{"formula": "tetragonal BaCaAl", "sg": "I4mm", "case": "Ca 2p core level, reference: calcium, in space group 225", "xc": "r2SCAN", "binding energy with respect to EF [eV]": 345.85, "ΔBE [eV]": -0.35, "initial-state contribution to the core-level shift [eV]": -0.47, "final-state part of the XPS binding energy shift [eV]": 0.12}
{"formula": "ω-Zr", "case": "Zr 3d core level, reference: zirconium, in space group 194", "xc": "r2SCAN", "binding energy with respect to EF [eV]": 178.71, "ΔBE [eV]": -0.09, "initial-state contribution to the core-level shift [eV]": -0.07, "final-state part of the XPS binding energy shift [eV]": -0.02}
{"formula": "cubic YRuGa3", "sg": "Pm-3m", "case": "Y 3d core level, reference: yttrium, in space group 194", "xc": "r2SCAN", "binding energy with respect to EF [eV]": 155.66, "ΔBE [eV]": -0.14, "initial-state contribution to the core-level shift [eV]": -0.54, "final-state part of the XPS binding energy shift [eV]": 0.40}
{"formula": "δ-AuSn", "case": "Sn 3d5/2 core level", "xc": "HSE06", "binding energy with respect to EF [eV]": 482.60}
{"formula": "Nb5Mo", "sg": "Cmmm", "case": "Mo 3d core level, reference: molybdenum, in space group 229", "xc": "r2SCAN", "binding energy with respect to EF [eV]": 226.94, "ΔBE [eV]": -0.96, "initial-state contribution to the core-level shift [eV]": -0.89, "final-state part of the XPS binding energy shift [eV]": -0.07}
{"formula": "cubic Ta4C3N", "sg": "Pm-3m", "case": "C 1s core level, reference: graphite, in space group 194", "xc": "r2SCAN", "binding energy with respect to EF [eV]": 283.05, "ΔBE [eV]": -1.35, "initial-state contribution to the core-level shift [eV]": -0.11, "final-state part of the XPS binding energy shift [eV]": -1.25}
{"formula": "Ti3Te4", "sg": "C2/m", "case": "Ti 2p core level, reference: titanium, in space group 194", "xc": "r2SCAN", "binding energy with respect to EF [eV]": 453.16, "ΔBE [eV]": -0.64, "initial-state contribution to the core-level shift [eV]": 0.40, "final-state part of the XPS binding energy shift [eV]": -1.04}
{"formula": "L10 FePt", "case": "Pt 4f core level, reference: platinum, in space group 225", "xc": "r2SCAN", "binding energy with respect to EF [eV]": 71.75, "ΔBE [eV]": 0.68, "initial-state contribution to the core-level shift [eV]": 0.17, "final-state part of the XPS binding energy shift [eV]": 0.51}
{"formula": "L10 TiIr", "case": "Ti 2p core level, reference: titanium, in space group 194", "xc": "r2SCAN", "binding energy with respect to EF [eV]": 454.33, "ΔBE [eV]": 0.53, "initial-state contribution to the core-level shift [eV]": 0.58, "final-state part of the XPS binding energy shift [eV]": -0.05}
{"formula": "hexagonal Al7C3N3", "sg": "P63mc", "case": "Al 2p core level, reference: aluminium, in space group 225", "xc": "r2SCAN", "binding energy with respect to EF [eV]": 73.34, "ΔBE [eV]": 0.64, "initial-state contribution to the core-level shift [eV]": -0.46, "final-state part of the XPS binding energy shift [eV]": 1.10}
{"formula": "Ti3AlC", "sg": "Pm-3m", "case": "Al 2p3/2 core level", "xc": "HSE06", "binding energy with respect to EF [eV]": 72.37}
{"formula": "monoclinic NiPtSi2", "sg": "P21/m", "case": "Si 2p core level, reference: silicon, in space group 227", "xc": "r2SCAN", "binding energy with respect to EF [eV]": 99.70, "ΔBE [eV]": 0.91, "initial-state contribution to the core-level shift [eV]": 1.28, "final-state part of the XPS binding energy shift [eV]": -0.37}